Simulation summary

| formula | case | functional | remark | result |
|---|---|---|---|---|
| wurtzite AlN with Zr on 6.25% of the cation sites and compensating vacancies on 2.08% of the cation sites | (0001) film at +1% biaxial strain, one quasi-random Al44Zr3N48 cell | r2SCAN+rVV10 | - | mean bond distance of Zr to its bonded neighbours 2.066 Å |
| BaTiO3 in the perovskite structure with 4 Sr and 4 Zr substituting for Ba and Ti, respectively, per 8 f.u. | one SQS supercell relaxed to zero stress, P1 symmetry | r2SCAN+rVV10 | not checked against measurements | average Zr–ligand bond length 2.081 Å; minimum bond length around Zr 2.026 Å; Zr effective coordination number 5.9; maximum Zr displacement from the ideal position 0.06 Å; maximum O displacement from the ideal position 0.42 Å |